{"compound": "As₂Te₃", "space_group": "P3̄m1", "method": "r2SCAN+D4", "total magnetic moment per atom [μB per atom]": 0.0}
{"compound": "EuPO₃", "space_group": "P3̄m1", "method": "r2SCAN+rVV10", "remark": "the magnetic order is undecided", "total magnetic moment per atom [μB per atom]": 1.4}
{"compound": "V₂OF₅", "space_group": "P1", "method": "r2SCAN+rVV10", "remark": "the magnetic order is undecided", "total magnetic moment per atom [μB per atom]": 0.0}
{"compound": "manganese iron vanadium oxide (Mn₂FeVO₆)", "space_group": "R3", "method": "r2SCAN+U", "total magnetic moment per atom [μB per atom]": 0.5}
{"compound": "intermetallic GdRhBi", "space_group": "P6₃mc", "method": "r2SCAN", "total magnetic moment per atom [μB per atom]": 0.0}
{"compound": "GdGaUO6", "space_group": "P21", "method": "r2SCAN", "total magnetic moment per atom [μB per atom]": 0.0}
{"compound": "intermetallic Gd₂Ag₂Cd", "space_group": "P4/mbm", "method": "r2SCAN", "total magnetic moment per atom [μB per atom]": 3.1}
{"compound": "manganese nickel zinc arsenide (Mn₂NiZnAs₂)", "space_group": "C2", "method": "r2SCAN", "total magnetic moment per atom [μB per atom]": 0.0}
{"compound": "CON2S2", "space_group": "C2/c", "method": "r2SCAN+D4", "total magnetic moment per atom [μB per atom]": 0.0}
{"compound": "cesium strontium technetium oxide (CsSr₂TcO₆)", "space_group": "R3", "method": "r2SCAN", "total magnetic moment per atom [μB per atom]": 0.0}
{"compound": "intermetallic Cs₂Au₂Hg", "space_group": "P4̄m2", "method": "PBE", "total magnetic moment per atom [μB per atom]": 0.0}
{"compound": "Te₂O₃F₂", "space_group": "P1̄", "method": "r2SCAN+rVV10", "total magnetic moment per atom [μB per atom]": 0.0}
{"compound": "Na₂BeB₂O₅", "space_group": "C2/c", "method": "r2SCAN+rVV10", "total magnetic moment per atom [μB per atom]": 0.0}
{"compound": "CaBi2HgO4", "space_group": "P4/mmm", "method": "r2SCAN+rVV10", "total magnetic moment per atom [μB per atom]": 0.0}
{"compound": "potassium barium copper telluride (KBaCu₂Te₄)", "space_group": "I4mm", "method": "r2SCAN", "total magnetic moment per atom [μB per atom]": 0.0}
{"compound": "RbTi(SO₄)₂", "space_group": "C2/m", "method": "r2SCAN", "total magnetic moment per atom [μB per atom]": 0.1}
{"compound": "Ni₃Fe₂GeO₈", "space_group": "R3m", "method": "r2SCAN", "total magnetic moment per atom [μB per atom]": 0.4}
{"compound": "calcium platinum boride (CaPt₄B)", "space_group": "P6/mmm", "method": "r2SCAN", "total magnetic moment per atom [μB per atom]": 0.0}
{"compound": "calcium hafnium platinum antimonide (CaHfPt₂Sb₂)", "space_group": "P4̄m2", "method": "optB86b-vdW", "total magnetic moment per atom [μB per atom]": 0.0}
{"compound": "Tl3MnFeS4", "space_group": "P1", "method": "r2SCAN", "total magnetic moment per atom [μB per atom]": 0.0}
{"compound": "copper titanium oxide (Cu₃Ti₂O₆)", "space_group": "C2/m", "method": "r2SCAN", "remark": "the magnetic order is undecided", "total magnetic moment per atom [μB per atom]": 0.0}
{"compound": "copper rhodium selenide (CuRhSe₂)", "space_group": "P3̄m1", "method": "r2SCAN+rVV10", "total magnetic moment per atom [μB per atom]": 0.0}
{"compound": "Co2Ni", "space_group": "Immm", "method": "r2SCAN", "total magnetic moment per atom [μB per atom]": 1.4}
{"compound": "NaH₂AsO₄", "space_group": "P2₁/c", "method": "r2SCAN+rVV10", "total magnetic moment per atom [μB per atom]": 0.0}